L12 TiIr3 (space group Pm-3m), neutral Ir vacancy, Ir-rich by r2SCAN meta-GGA → unrelaxed formation energy 3.27 eV, change of net moment 0.0 μB